α-In2Se3-type monolayer In2SeTe2 (Te-In-Se-In-Te, bottom to top), in a form with sixfold metals and the middle anion off-centre, on the polar form's lattice | GGA-PBEsol (remark: not checked against measurements; the gap closes away from the polar form, so it's sensitive to the k-mesh) | ΔE_tot w.r.t. the polar polymorph 113.42 meV per 5-atom cell
reaction MoO2Cl2(g) + 5 SiH2I2(g) → MoSi2(s) + SiCl2(g) + 2 SiO(g) + 5/2 H2(g) + 5 HI(g) + 5 I(g) | r2SCAN+rVV10//rev-vdW-DF2 (remark: this method missed its lab check, putting depositions too far uphill) | E_elec(products) − E_elec(reactants) 14.56 eV | free energy of reaction, ΔG_r, at 200 °C and a partial pressure of 1 bar for each gas 9.04 eV | free energy of reaction, ΔG_r, at 300 °C and a partial pressure of 1 bar for each gas 7.97 eV | free energy of reaction, ΔG_r, at 400 °C and a partial pressure of 1 bar for each gas 6.90 eV
the reaction CH2CH(CH2)N* → CH2CHCH2* + N* on Al-terminated NiAl(100) | harmonic transition-state theory on optB88-vdW//rev-vdW-DF2 (remark: the same calculation in rev-vdW-DF2 missed its lab check on barriers) | log10 k_f(200 °C) in s⁻¹ 2.2 | log10 k_f(300 °C) in s⁻¹ 4.2 | log10 k_f(400 °C) in s⁻¹ 5.6 | log10 of the backward rate constant in site⁻¹ s⁻¹ at 300 °C and unit coverages 0.1
amorphous In-Ga-Zn oxide (In:Ga:Zn = 3:2:1), In atom (bonded to 6 O at 2.12 to 2.22 Å), defect-free, quenched sample 6 | r2SCAN with semicore states (remark: such values missed their lab check, which had only other elements; a learned potential made the glass) | ¹¹⁵In C_Q -98 MHz
α-cristobalite SiO2(101) with a surface fluorine density of 4.9 nm⁻², etch step (*O)3SiF + HF(g) + NH3(g) → (*O)2SiF2 + *OH + NH3(g) (HF breaking the Si-O back bond, with NH3 as the proton's relay), computational cell spanning 1.63 nm² in the surface plane | r2SCAN+rVV10 | zero-point energy correction to the co-adsorption energy of the two reactant molecules 0.16 eV | ZPE(separated products) − ZPE(separated reactants) 0.09 eV
monoclinic HfO2, Ca_Hf-W_Hf complex, charge -2, spin 1, about C1 symmetry, nucleus: O with 2 Hf at 2.04 to 2.09 Å and 1 W at 2.07 Å, 2.07 Å from the atom with the most spin | HSE | ¹⁷O A-tensor eigenvalue of smallest magnitude -2.64 MHz | intermediate-magnitude principal value of the ¹⁷O hyperfine tensor 2.93 MHz | ¹⁷O principal hyperfine coupling constant (largest in magnitude) 7.48 MHz | core spin-polarisation contribution to A_iso(¹⁷O) 2.02 MHz
SiC (P63mc), Li_i at the C core of the vacancy-type Frank partial, polytype 4H, Burgers vector b = 1/4[0001], line sense ⟨11-20⟩, fault lying in (0001), best core structure located, defects 12.3 Å apart along the core | r²SCAN (remark: not checked against measurements) | ε(+1/0) − E_VBM,bulk at the core 0.85 eV
NbAs (I41md), unsupported 1.13-nm-thick nanosheet with (112) faces, made, 10-atomic-layer slab with inequivalent surfaces, ordered N overlayer adsorbed on the Nb-terminated top at a coverage of 3.2 atoms nm⁻², current in the [1-10] direction at 300 K | r²SCAN (remark: not checked against measurements; magnetic here, unlike the bulk, perhaps spuriously; functionals differ widely on its moments; very sensitive to the Fermi level) | conductance per unit width in the ballistic limit (Fermi energy shifted by -0.2 eV) 1.71 G₀/nm | conductance per unit width in the ballistic limit (Fermi energy shifted by -0.1 eV) 2.05 G₀/nm | conductance per unit width in the ballistic limit (Fermi energy shifted by +0.1 eV) 1.56 G₀/nm | conductance per unit width in the ballistic limit (Fermi energy shifted by +0.2 eV) 2.13 G₀/nm
vacancy-compensated Ga-doped Zn0.67Mg0.33O in the layered hexagonal phase, kept flat, with 8.33% Ga and 4.17% vacancies per cation site, σ = 0, single SQS configuration, Zn26Mg16Ga4O48 | r2SCAN+rVV10 | cell volume per cation 21.99 Å3 | ratio of lattice constants c/a 1.265
ZrN (Fm-3m), Ca diffusion via vacancies, substituting for Zr, as a complex with a vacant Zr site | r²SCAN | QTAIM (Bader) net atomic charge of Ca at the saddle point 1.36 e | μ(Ca) at the transition state 0 μB | relaxation volume ΔV_rel at the transition state 7.8 Å3 | minimum Ca-N distance at the transition state 2.34 Å
Ru (P63/mmc), palladium atoms randomly occupying ruthenium lattice sites, 12.0 defects per 100 lattice sites, static lattice, directionally averaged | PBEsol + Kubo-Greenwood | residual (zero-temperature) resistivity 23.6 micro-ohm cm | residual resistivity per unit defect concentration 2.0 μΩ cm per % of sites
amorphous In-Ga-Zn oxide (In:Ga:Zn = 1:3:2), Ga atom (neighbours O at 1.82, 1.84, 1.87 and 1.89 Å; nearest metal Zn at 2.81 Å; 2.32 Å from the defect) at interstitial H (charge +1; as a hydroxyl; nearest metals Ga at 2.3 Å, Zn at 2.4 Å, Zn at 2.4 Å, Ga at 2.7 Å and Zn at 2.7 Å) | LAK on r2SCAN geometries (remark: such values missed their lab check; a learned potential made the glass) | quadrupole interaction constant C_Q of the ⁷¹Ga nucleus -14.5 MHz | asymmetry parameter η of the electric field gradient tensor 0.79